Computed values

Calculations on ZrO2:Pr (6.25 cat%) in the monoclinic P21/c phase with compensating V_O on 1.56% of sites (stress-free, one quasi-random Zr30Pr2O63 cell) with r²SCAN+rVV10 yield a mean Bader charge of Pr of 2.21 e, a mean Bader charge of Zr of 2.68 e and a mean Bader charge of O of -1.35 e.